Computed values

compound, symmetry, method, computed band-gap energy [eV]
Ti8FeRuPd2, #139, GGA-PBEsol, 0.0